Compound & Case & Method & Remark & Isotropic ⁷³Ge hyperfine coupling a [MHz] & Axial ⁷³Ge hyperfine coupling b (A∥ = a + 2b) [MHz] \\
\hline
zincblende SiGe & vacancy–C defect pair (v$_{Si}$–C$_{Si}$), an ordered alloy, charge +1, spin 1/2, about Cs symmetry, nucleus: Ge with 1 C at 2.08 Å and 3 Si at 2.44 Å, 3.41 Å from the atom with the most spin & hybrid DFT (HSE06) & sensitive to the k-mesh; the isotropic part lacks core polarization & -9.05 & -1.42 \\
alpha-germanium & vacancy (v$_{Ge}$), at the measured lattice, charge -3, spin 1/2, about C1 symmetry, nucleus: Ge with 4 Ge at 2.45 to 2.48 Å, 7.53 Å from the atom with the most spin & PBEsol on HSE06 geometries & probably depends on the cell's size; sensitive to the k-mesh; the isotropic part lacks core polarization & -5.89 & -1.52 \\